{"compound": "3C-SiC", "system": "F at the C position (F_C), 3C polytype, charge +2, spin 1/2, about C3v symmetry, nucleus: C with 4 Si at 1.87 to 1.89 Å, 4.53 Å from the atom with the most spin, mean of 6 alike", "method": "r²SCAN on HSE06 geometries", "remark": "probably depends on the cell's size; in a test radical the isotropic part was over 25% off the all-electron value", "carbon-13 contact hyperfine coupling [MHz]": 15.2, "anisotropic ¹³C HFC A_aniso (A∥ = A_iso + 2A_aniso) [MHz]": 0.17}